Computed values

o-HfO$_{2}$ (space group Pca2$_{1}$, no. 29), missing Hf atom paired with a missing O atom, charge -3, spin 1/2, on the O site with 3 Hf at a mean 2.10 Å, about C1 symmetry, nucleus: Hf with 6 O at 2.02 to 2.24 Å, with the most spin; DFT-HSE06 (remark: hardly checked against measurements for such a metal; the electron may be partly the host's own; the orbital term is left out, and may be large; the isotropic part lacks core polarization); Hf-177 isotropic HFCC 234 MHz; ¹⁷⁷Hf dipolar HFC A$_{dip}$ (A∥ = A$_{iso}$ + 2A_dip) 10.8 MHz